| Crystal | Symmetry | Case | Method | Remark | Theoretical band-gap energy [eV] | measured |
|---|---|---|---|---|---|---|
| CaMnS2O8 | C2/m | - | r2SCAN+SOC | - | 3.70 | - |
| Ni4CuAl3 | P4/mmm | - | HSE | - | 0.00 | - |
| SrCaMo2O8 | I-4 | - | GW (G₀W₀@r2SCAN) | - | 5.79 | - |
| Nb3Au | Pm-3n | (111) biaxial strain, ε = +3% | HISS | - | 0.00 | unstrained Nb3Au (A15, Pm-3n): band gap = 0 eV (a metal, no gap) |
| Zn2HfO4 | C2/m | - | HSE | - | 4.58 | - |
| Ta3Ru4Al | Cmmm | - | HSE12 | - | 0.00 | - |
| Au3NbTe4 | P-43m | -3% biaxial strain in the (110) plane | r2SCAN0 | - | 2.21 | - |
| ScInAl2N4 | C2/m | pressurized to 2 GPa | HSE | - | 3.21 | - |
| YFBr2 | Immm | - | M06-SX | - | 5.25 | - |
| NaFePb2O6 | R3 | - | r2SCAN+rVV10 | doubtful: the gap is so narrow that the bands may be crossed or inverted | 0.08 | - |
| ZnAl2Te4 | P-42m | - | LDA | - | 1.37 | - |
| NaCaBi | F-43m | - | mBEEF | - | 1.41 | - |